DFT results

compound  symmetry  case  theory  result
trigonal Ba3 O9 Sc2 Zr1  P3̄m1  Ti incorporated on the Sc sublattice, 1 out of 4  r2SCAN  lattice constant a 5.874 Å; lattice constant c 7.223 Å; mean distance from the doped site to its 6 nearest neighbours 1.984 Å; change in volume per atom -2.150 %
tetragonal In2 Ti1 Zn1  P4/mmm  Au incorporated on the Zn sublattice, 1 out of 8  r2SCAN  lattice constant a 4.252 Å; lattice constant c 4.119 Å; mean distance from the doped site to its 12 nearest neighbours 2.991 Å; change in volume per atom 0.402 %
monoclinic Ga4 In4 Se7 Te1  Pm  -  r²SCAN+D3(BJ)  lattice constant a 6.799 Å; lattice constant b 3.926 Å; lattice constant c 16.69 Å
monoclinic H1 I1 O1 Sr1  C2/m  -  PBEsol  lattice constant a 11.99 Å; lattice constant b 4.343 Å; lattice constant c 7.501 Å
trigonal Ba3 Ni1 O9 Sb2  P3̄m1  Hf incorporated on the Sb sublattice, 1 out of 4  r2SCAN  lattice constant a 5.764 Å; lattice constant c 7.092 Å; mean distance from the doped site to its 6 nearest neighbours 2.079 Å; change in volume per atom 0.266 %
akimotoite (MgSiO3)  R-3  Pd substituting for Si, 1 in 14  HSE06  lattice constant a 4.754 Å; lattice constant c 13.58 Å; mean distance from the doped site to its 6 nearest neighbours 1.954 Å; change in volume per atom 1.407 %
monoclinic Se3 Te3 Ti1 Zr2  Cm  -  r²SCAN+D3(BJ)  lattice constant a 14.39 Å; lattice constant b 3.809 Å; lattice constant c 9.443 Å; density 5.745 g/cm³; mean distance to the nearest neighbour 2.689 Å; β of the conventional cell 108.3 °
trigonal S2 Se2 Ta1 W1  P3m1  Sb incorporated on the W sublattice, 1 out of 4  r²SCAN+D3(BJ)  lattice constant a 3.396 Å; lattice constant c 12.52 Å; mean distance from the doped site to its 6 nearest neighbours 2.635 Å; change in volume per atom 4.203 %